Calculated properties

We ran r²SCAN + dilute-defect thermodynamics on a vanadium-on-Al antisite defect in Al3V (I4/mmm, tetragonal) (the 2b Al site, D022 structure) (remark: not checked against measurements; it's magnetic in only some functionals) and found that its low-T effective defect formation energy, E_f^eff, for the on-stoichiometry crystal is 1.37 eV.